According to r2SCAN meta-GGA, CaMnAsBi [I4/mmm] (remark: doubtful: it includes the strain energy of another functional's geometry) has an E_form of -0.73 eV atom⁻¹.
According to r2SCAN meta-GGA, BaPbHf2O6 [Pmm2] has an E_form of -3.30 eV atom⁻¹.
According to PET-MAD-S 1.6 (machine-learned potential), HgCdSTe [P4/mmm] has an E_form of -0.27 eV atom⁻¹.
At the LAK level, VTaO5 [Cmmm] (remark: doubtful: it includes the strain energy of another functional's geometry) shows an E_form of -2.64 eV atom⁻¹.
At the TPSS level, Pt4SiGe3 [Pm] (remark: doubtful: it includes the strain energy of another functional's geometry) shows an E_form of -0.50 eV atom⁻¹.
According to rSCAN, SnZrO4 [Pnc2] has an E_form of -2.82 eV atom⁻¹.
At the AM05 level, Cd3ZnSe2Te2 [P3m1] shows an E_form of -0.40 eV atom⁻¹.
According to PET-MAD-S 1.6 (machine-learned potential), SbNbAs2Cl2 [P-6m2] (remark: doubtful: it includes the strain energy of another functional's geometry) has an E_form of -0.17 eV atom⁻¹.
At the GGA-PBE level, NiCo3Si8 [Cmmm] (remark: doubtful: it includes the strain energy of another functional's geometry) shows an E_form of -0.44 eV atom⁻¹.
At the PBE+U level, Sr6Y2V4O15 [C2] shows an E_form of -3.03 eV atom⁻¹.
At the r2SCAN+D3(BJ) level, Sb2GeO5 [Imm2] (remark: doubtful: it includes the strain energy of another functional's geometry) shows an E_form of -1.00 eV atom⁻¹.
According to GGA-PBEsol, Pb4SnSe5 [I4/mmm] has an E_form of -0.52 eV atom⁻¹.
According to SevenNet-0 (machine-learned potential), Al3Zr3C5 [P6_3/mmc] has an E_form of -0.59 eV atom⁻¹.
At the r2SCAN meta-GGA level, Sn3C2Ge [P3m1] shows an E_form of 0.72 eV atom⁻¹.
At the MACE-MPA-0 (machine-learned potential) level, Ti3ZrSe8 [Cmmm] shows an E_form of -1.01 eV atom⁻¹.
According to optB88-vdW, Y2Ge2Te5 [P-3m1] (P-3m1-ordered, unlike-pair fraction 43%) (remark: doubtful: it includes the strain energy of another functional's geometry) has an E_form of -0.89 eV atom⁻¹.